Computed values

r2SCAN+rVV10 predicts that LiInO2 (R-3m) has a mass density of 5.92 g/cm3, a decomposition energy ΔEd (compound minus competing phases) of 17 meV per atom and a crystal binding energy relative to isolated atoms of 4.46 eV per atom. r²SCAN gives the (10-12) surface plane of Nb2Co3Ga (P63/mmc, hexagonal) a work function of 3.95 eV. r²SCAN gives the (001) surface of FeCo4Ga3 (P4/mmm) a work function of 4.46 eV. r²SCAN gives the (100) surface plane of cubic BaFeO3 (Pm-3m, cubic) (slab: large) a hydrogen adsorption energy calculated with the r²SCAN functional of -2.308 eV. r2SCAN+rVV10 gives BaIn2Sb4 (P21/c) a formation energy from the elements of -0.41 eV per atom. r²SCAN gives β-silicon triboride a cell volume per atom of 10.2 Å^3/atom. r²SCAN gives Ca3Al3SbSi2O14 (P321) a mass density of 3.66 g/cm3, a decomposition energy ΔEd (compound minus competing phases) of 3 meV per atom and a crystal binding energy relative to isolated atoms of 6.07 eV per atom. r²SCAN predicts that the (20-25) surface plane of Li3Ga7 (R-3m, rhombohedral) has a surface energy γ of 0.50 J/m².